Calculated properties

Mg substituting for As (next to 6 Te) in As2Te3 (C2/m) (1 in 12) was studied in PBE+D3(BJ), where its a-axis length equals 13.85 Å, its lattice parameter b equals 4.054 Å, its unit-cell parameter c equals 9.821 Å, its average distance from the dopant site to its 6 nearest neighbors equals 2.906 Å and its relative change in mean atomic volume equals -1.003 %. Within optB88-vdW, a neutral Ge vacancy (site 3 of 3) in SiGe3 (P-6m2) (32-atom cell, Si-rich) (remark: doubtful: it includes the strain energy of another functional's geometry) is found to have a ΔEf of 1.54 eV. Bi(Se) (site 1 of 4) in MoWSe2Te2 (P3m1, No. 156) (site fraction 1/16) was studied in r²SCAN+rVV10, where its a-axis length equals 3.427 Å, its unit-cell parameter c equals 27.45 Å, its average distance from the dopant site to its 3 nearest neighbors equals 2.852 Å and its relative change in mean atomic volume equals 0.977 %. Bi2O2Se (I4/mmm, No. 139) was studied in HSE06@PBE, where its calculated band gap equals 1.21 eV. Within DFT-PBEsol, Li4Na3RbO4 (Pm, No. 6) is found to have a mean high-frequency relative permittivity of 3.169 and a polarization-averaged long-wavelength refractive index of 1.780. Neutral V(O) (site 4 of 4) in Ca2GeO4 (P21/c, No. 14) (relative to the pure elements, supercell of 28 atoms) was studied in MACE-MPA-0 (machine-learned potential), where its ΔEf equals 3.81 eV. Within DFT-PBE, a two-dimensional (2D) nanosheet of W3MoS8 is found to have an E_vac − E_CBM of 3.91 eV. NiPtTi2Si2 (010) (Pmc21, No. 26) (d_slab = 14.5 Å) was studied in PET-OMat-S+D3(BJ) (machine-learned potential), where its E_surf equals 3.02 J m⁻². Neutral P(Ga) (site 1 of 2) in AlGa2P3 (P3m1, No. 156) (supercell of 24 atoms) was studied in DFT-PBEsol, where its average outward displacement of the defect's nearest neighbors equals -0.032 Å and its maximum displacement of a host atom from its unrelaxed position equals 0.141 Å. I(Te) in MoW3Se6Te2 (Pmm2, No. 25) (site fraction 1/4) was studied in DFT-r2SCAN (remark: doubtful: it includes the strain energy of another functional's geometry), where its substitution energy equals 1.26 eV. Within DFT-PBE, WReO6 (P4/mmm) is found to have an a-axis length of 3.807 Å and a unit-cell parameter c of 7.616 Å. A two-dimensional (2D) nanosheet of MnSb2F12 (P-1, No. 2) (1 ML) was studied in r²SCAN+rVV10 (remark: doubtful), where its directionally averaged hole effective mass (harmonic mean) equals 4.210 m0.